When YBaGe4N7 [P6_3mc, No. 186] is calculated with DFT-r2SCAN, the ∂Eg/∂p is 47.0 meV/GPa, the computed slope of Eg versus the natural logarithm of volume is -7.39 eV, the computed volume deformation potential of the minimum direct band gap is -7.39 eV and the bulk modulus (K) is 157 GPa.